{"compound": "rhombohedral Al1 Ga1 In5 P7", "space_group": "R3m", "method": "PET-OMat-S (machine-learned potential)", "C44 [GPa]": 30.53, "Poisson's ratio (Voigt–Reuss–Hill average)": 0.270, "Vickers hardness (empirical model) [GPa]": 5.160, "vL (polycrystal) [km/s]": 5.055, "transverse sound velocity vt of the polycrystalline aggregate [km/s]": 2.836, "elastic-constant Debye temperature TD [K]": 322.3}
{"compound": "monoclinic As2 Ga2 Se3 Te3", "space_group": "P2/m", "method": "DFT-HSE06", "N(E) within ~0.2 eV of EF [states/eV per atom]": 0.263}
{"compound": "triclinic As1 Ni1 O2", "space_group": "P1", "system": "no spin", "method": "AM05", "N(E) within ~0.4 eV of EF [states/eV per atom]": 0.524}
{"compound": "orthorhombic Mo1 Pt1", "space_group": "Pmma", "system": "-1.5% biaxial strain in the (001) plane", "method": "PBEsol+DMFT", "max. long-lived d moment (PM state) [μ_B]": 0.093, "maximum equal-time d-shell moment [μ_B]": 1.746, "effective mass enhancement": 1.082}
{"compound": "rhombohedral Br2 La2 Si1", "space_group": "R-3m", "method": "optB88-vdW", "formation enthalpy [eV atom⁻¹]": -1.66}
{"compound": "tetragonal Ag1 Al1 Se4 Zr1", "space_group": "I-4", "method": "DFT-HSE06", "formation enthalpy [eV atom⁻¹]": -0.95}
{"compound": "orthorhombic Co5 Ga6 Mn1", "space_group": "Cmmm", "system": "on the lattice of MnCo5Al6", "method": "DFT-PBEsol", "⟨dNN⟩ [Å]": 2.442, "mean bond length between the Ga site and its 8 nearest neighbours [Å]": 2.457}
{"compound": "tetragonal Cd1 Mg2 S5 Zn2", "space_group": "I-4m2", "method": "DFT-PBEsol", "C13 [GPa]": 57.17, "C33 [GPa]": 86.58, "C44 [GPa]": 28.75, "Poisson's ratio (Voigt–Reuss–Hill average)": 0.350, "vL (polycrystal) [km/s]": 5.250, "transverse sound velocity vt of the polycrystalline aggregate [km/s]": 2.525}
{"compound": "trigonal S2 Se2 Sn1 Zr1", "space_group": "P3m1", "system": "+2.4% biaxial strain in the (0001) plane", "method": "rev-vdW-DF2", "atomic volume [Å^3/atom]": 25.0}
{"compound": "trigonal Pt3 S4 Se4 Sn1", "space_group": "P3m1", "system": "at 1 GPa", "method": "r2SCAN+D3(BJ)", "atomic volume [Å^3/atom]": 20.4}
{"compound": "GePSe", "space_group": "C2/m", "method": "DFT (LDA)", "theoretical energy band gap [eV]": 0.00}
{"compound": "monoclinic Sb1 Sc4 Te4", "space_group": "C2/m", "method": "DFT-r2SCAN", "atomic volume [Å^3/atom]": 28.0}
{"compound": "monoclinic Ba1 Ge8 Mg3 O20", "space_group": "Pm", "method": "DFT-PBEsol", "strong-absorption edge at α = 10 × 10⁴ cm⁻¹ [eV]": 4.170, "spectral reflectance at 589 nm [%]": 12.55, "real part of the complex refractive index at 589 nm": 2.097, "absorption index k at 589 nm": 0.000, "real part of the complex refractive index at 193 nm": 2.157, "absorption index k at 193 nm": 0.616}
{"compound": "orthorhombic Ba1 Cd1 Mn1 O4", "space_group": "Fmm2", "method": "DFT-r2SCAN", "remark": "doubtful", "electron effective mass [mₑ]": 0.39}
{"compound": "rhombohedral N2 Ti1 V1", "space_group": "R-3m", "method": "DFT-PBEsol", "atomic volume [Å^3/atom]": 8.9}
{"compound": "monoclinic Ba1 Ge2 Se4 Sr1", "space_group": "P2/m", "method": "PET-MAD-S 1.6 (machine-learned potential)", "polycrystalline shear modulus in the Voigt-Reuss-Hill approximation [GPa]": 30.48, "E_Hill [GPa]": 75.96, "Poisson's ratio (Voigt–Reuss–Hill average)": 0.246, "vL (polycrystal) [km/s]": 4.227, "transverse sound velocity vt of the polycrystalline aggregate [km/s]": 2.453, "elastic-constant Debye temperature TD [K]": 266.5}